Simulation summary

crystal, system, functional, remark, result
amorphous organosilicate dielectric (SiCOH) averaging 0.33 methyl groups per silicon atom (simulated as Si₃₀C₁₀O₅₅H₃₀), "reaction Si-CH3 + H2 → Si-H + CH4 of one molecule with one Si-CH3 bond, lowest obtained in a survey of bonds of the same type", PBE0-D3(BJ) on r2SCAN+rVV10 geometries, "barely checked against measurements; the glass is a bond-switching model; probably about 0.2 eV too low, to judge by coupled cluster on molecules", E(TS) − E(free molecule) − E(empty glass) 2.77 eV
non-crystalline SiO₂ with 4.1 surface OH groups per square nanometer, "reaction [C4H11O2Si]* + Mo(CO)6 → [C4H11O2Si]Mo(CO)5* + CO at a full inhibitor layer of butyltrihydroxysilane (bound by Si(nBu)(OH)3 + H* → SiC4H11O2* + H2O; 2.8 per nm²), less one molecule per cell,, 1.45 nm² of surface per supercell", HSE06-D3(BJ)//r2SCAN+rVV10, not checked against measurements; one patch of a glass that a learned potential made; the slab has a lower form, transition-state energy relative to the separated reactants 0.58 eV; barrier height measured from the adsorbed state 1.42 eV; energy of the adsorbed products relative to the separated reactants 0.13 eV; ΔE_rxn (separated reactants → separated products) 0.14 eV
non-crystalline InGaZnO₄ with 6.9 surface OH groups per square nanometer, "reaction [C6H6N]* + HfCl4 → Cl* + [C6H6N]HfCl3 at a full inhibitor layer of aniline (bound by aniline + OH* → C6H6N* + H2O; 4.3 per nm²), 1.16 nm² of surface per supercell", HSE06-D3(BJ)//r2SCAN+rVV10, not checked against measurements; one patch of a glass that a learned potential made; the slab has a lower form, transition-state energy relative to the separated reactants 0.61 eV; barrier height measured from the adsorbed state 1.28 eV; energy of the adsorbed products relative to the separated reactants 0.35 eV; ΔE_rxn (separated reactants → separated products) 0.35 eV
non-crystalline Al₂O₃ with 7.2 surface OH groups per square nanometer, "reaction [C6H5N]H* + Hf(NMe2)4 → [C6H5N]Hf(NMe2)3* + HNMe2 (Hf(NMe2)4 = tetrakis(dimethylamido)hafnium) at a full inhibitor layer of aniline (bound by aniline + OH* → C6H6N* + H2O; 4.5 per nm²), 1.11 nm² of surface per supercell", ωB97M-V//r2SCAN+rVV10, "not checked against measurements; from a constrained structure, not a true saddle; one patch of a glass that a learned potential made; the slab has a lower form", transition-state energy relative to the separated reactants 4.09 eV; barrier height measured from the adsorbed state 4.92 eV
hydrogenated a-SiC containing 42 atom % H (Si₄₀C₄₄H₆₀ supercell), "reaction Si-H + NH3 → Si-NH2 + H2 of one molecule with one Si-H bond, one representative bond, length 1.49 Å, reacting Si center with 2 H and 2 C neighbors, departing H with 1 Si", r2SCAN+rVV10, "barely checked against measurements; the glass is a bond-switching model; probably about 0.2 eV too low, to judge by coupled cluster on molecules", E(TS) − E(free molecule) − E(empty glass) 1.96 eV; activation energy Ea from the lowest-energy pre-reaction state at the bond 2.05 eV
glassy Al₂SiO₅, "reaction Al-O + HF → Al-F + H-O of one molecule with one Al-O bond, one typical site: 1.8 Å bond, attacked Al with 4 O neighbors, leaving O with 1 Si and 2 Al neighbors, angles to the bond 92° and 138°", PBE0-D3(BJ) on r2SCAN+rVV10 geometries, "barely checked against measurements; a learned potential made the glass; other bonds change too; probably about 0.2 eV too low, to judge by coupled cluster on molecules; the search is unsure in glasses with a metal", E(TS) − E(free molecule) − E(empty glass) 1.26 eV; activation energy Ea from the lowest-energy pre-reaction state at the bond 0.51 eV
bare Ru(0001) slab, "reaction Ru(C6H6)(chd) → C12H13Ru* + H* (by C-H scission; Ru(C6H6)(chd) = (benzene)(1,3-cyclohexadiene)ruthenium), 1.01 nm² of surface per supercell", rev-vdW-DF2//r2SCAN+rVV10, r2SCAN+rVV10 missed its lab check on barriers; crowded by its periodic images, transition-state energy relative to the separated reactants -2.62 eV
"amorphous Si₃N₄, surface groups: 4.3 NH₂/nm² + 4.3 NH/nm²", "reaction N-H* + HfI4 → N-HfI3* + HI at a full inhibitor layer of acetic acid (bound by AcOH + NH2* → C2H3O2* + NH3; 4.3 per nm²), 1.16 nm² of surface per supercell", optB88-vdW//r2SCAN+rVV10, not checked against measurements; its edge-sharing tetrahedra may be unusually reactive; one patch of a glass that a learned potential made; the slab has a lower form, "transition-state energy relative to the separated reactants 0.38 eV; barrier height measured from the adsorbed state 1.71 eV; change in transition-state energy on inhibition, inhibited minus uninhibited, most favourable site on each surface 1.70 eV; energy of the adsorbed products relative to the separated reactants -0.20 eV; ΔE_rxn (separated reactants → separated products) -0.13 eV"
bare TiN(100), "reaction [C4H7O]* + Hf(NMe2)4 → NMe2* + [C4H7O]Hf(NMe2)3* (Hf(NMe2)4 = tetrakis(dimethylamido)hafnium) at a full inhibitor layer of butanal (bound by butanal → C4H7O* + ½ H2; 5.6 per nm²), less one molecule per cell,, 1.78 nm² cell", r2SCAN+rVV10, not checked against measurements; an unconfirmed saddle, transition-state energy relative to the separated reactants 0.79 eV; barrier height measured from the adsorbed state 1.63 eV
bare Pt(111), "reaction [C5H6O2]H* + MoO2Cl2 → [C5H6O2]MoOCl2(OH)* at a full inhibitor layer of acetylacetone (enol) (bound by Hacac → C5H7O2* + ½ H2; 2.4 per nm²), 1.67 nm² cell", r2SCAN+rVV10, not checked against measurements, transition-state energy relative to the separated reactants -0.12 eV; barrier height measured from the adsorbed state 0.65 eV; energy of the adsorbed products relative to the separated reactants -1.01 eV
bare Cu(111) slab, "reaction [C2H5S]* + Ru(tmm)(CO)3 → [C2H5S]Ru(tmm)(CO)2* + CO (Ru(tmm)(CO)3 = tricarbonyl(trimethylenemethane)ruthenium) at a full inhibitor layer of ethanethiol (bound by EtSH → C2H5S* + ½ H2; 6.1 per nm²), 1.48 nm² of surface per supercell", rev-vdW-DF2//r2SCAN+rVV10, "not checked against measurements; from a constrained structure, not a true saddle; other bonds change too; the true top may be higher", transition-state energy relative to the separated reactants 2.23 eV; barrier height measured from the adsorbed state 2.49 eV
bare W(110) slab, "reaction Hf(NMe2)4 → Hf(NMe2)3* + NMe2* (Hf(NMe2)4 = tetrakis(dimethylamido)hafnium) at a full inhibitor layer of pyridine (bound by pyridine → C5H4N* + ½ H2; 4.7 per nm²), 1.48 nm² of surface per supercell", optB88-vdW//r2SCAN+rVV10, "not checked against measurements; a higher saddle may lie on the way; an unconfirmed saddle; the inhibitors move aside, over an unknown barrier", "transition-state energy relative to the separated reactants 2.55 eV; barrier height measured from the adsorbed state 3.40 eV; change in transition-state energy on inhibition, inhibited minus uninhibited, most favourable site on each surface 5.51 eV"
amorphous TiO2 with 4.1 OH per nm², "reaction Ru(tmm)(CO)3 → Ru(tmm)(CO)2* + CO (Ru(tmm)(CO)3 = tricarbonyl(trimethylenemethane)ruthenium) at a full inhibitor layer of acetylacetone (enol) (bound by Hacac + OH* → C5H7O2* + H2O; 2.0 per nm²), less one molecule per cell,, 1.46 nm² cell", ωB97M-V//r2SCAN+rVV10, "not checked against measurements; from a constrained structure, not a true saddle; one patch of a glass that a learned potential made", transition-state energy relative to the separated reactants 1.12 eV; barrier height measured from the adsorbed state 1.97 eV
"amorphous WO₃ with an OH density of 4.1 nm⁻², as a model of native W oxide", "reaction O-[C3H9Si]* + Ru(EtCp)2 → O-Ru(EtCp)* + [C3H9Si]EtCp (Ru(EtCp)2 = bis(ethylcyclopentadienyl)ruthenium) at a full inhibitor layer of (dimethylamino)trimethylsilane (bound by SiMe3(NMe2) + H* → SiC3H9* + C2H7N; 2.7 per nm²), 1.46 nm² of surface per supercell", rev-vdW-DF2//r2SCAN+rVV10, "not checked against measurements; from a constrained structure, not a true saddle; one patch of a glass that a learned potential made", transition-state energy relative to the separated reactants 4.40 eV; barrier height measured from the adsorbed state 5.01 eV
organosilica glass (SiCOH) with Si:CH3 = 3:2 (model composition Si₂₇C₁₈O₄₅H₅₄), "reaction Si-CH3 + H2O → Si-OH + CH4 of one molecule with one Si-CH3 bond, at one 1.83 Å Si–C linkage selected for a low-energy saddle point, target Si bonded to 3 O and 1 C, leaving C to 3 H and 1 Si, with Si–C–X angles of 111°, 111° and 111°", rev-vdW-DF2 on r2SCAN+rVV10 geometries, "barely checked against measurements; the glass is a bond-switching model; probably about 0.2 eV too low, to judge by coupled cluster on molecules", E(TS) − E(free molecule) − E(empty glass) 1.57 eV; activation energy Ea from the lowest-energy pre-reaction state at the bond 1.86 eV
"hydroxylated monoclinic ZrO2(-111), with 4.5 bridging OH per nm²", "reaction O-H* + Hf(NO3)4 → O-Hf(NO3)3* + HNO3, 1.33 nm² cell", r2SCAN+rVV10, this method missed its lab check on barriers; a higher saddle may lie on the way; a lower path may exist; the saddle may be that of another motion, transition-state energy relative to the separated reactants -2.05 eV